We ran ωB97M-V//ωB97X-D3(BJ) on the gas-phase dissociation NbF2Cl⁺ → NbFCl⁺ + F (remark: not checked against measurements) and found that its fragmentation energy at 0 K is 5.50 eV.

We ran r2SCAN+rVV10 on Y-substituted Ga<sub>0.75</sub>Sc<sub>0.25</sub>N in the rocksalt structure (Y cation-site fraction 2.08%) (stress-free, one quasi-random Ga35Sc12YN48 cell) (remark: not checked against measurements) and found that its lattice constant a is 4.307 angstrom.